First-principles data

LuAuTe₂ (space group P-42₁m, No. 113); DFT-HSE06; theoretical smallest valence-to-conduction band separation at the same k-point: 0.87 eV
RbBiSb (space group C2/m, No. 12); DFT-HSE06; theoretical smallest valence-to-conduction band separation at the same k-point: 0.51 eV